First-principles data

Formula & Symmetry & System & Method & Electron band mass [m_e] \\
\hline
W3Se3S2Te & Cm & +6.75% shear, axes [100] and [010] & LDA & 0.58 \\
Ge2H6O2S & Cmcm & - & HSE06+D3 & 0.77 \\